Q: What does RPBE give for a (010) slab of LiBC5 (Amm2) (11.5 Å thick film)?
A: The calculated band gap is 0.3 eV.